With PET-MAD-S 1.6 (machine-learned potential), we obtain for rhombohedral barium titanium oxide in R3m a total energy with respect to the P4mm structure of -3.55 meV per atom.

Calculations on SrTiO3 in Amm2 with MACE-MPA-0 (machine-learned potential) yield a total energy with respect to the P4mm structure of -0.36 meV per atom.